Simulation summary

Calculations on the perovskite phase of LaAlO₃ ((001) film at -3% biaxial strain, space group I4/mcm, pseudocubic axes a ≤ b) with PBEsol on r2SCAN+rVV10 geometries (remark: this method missed its lab check) yield a high-frequency dielectric constant along a of 4.74, a high-frequency dielectric constant along b of 4.74 and an electronic (ion-clamped) permittivity along c of 4.94.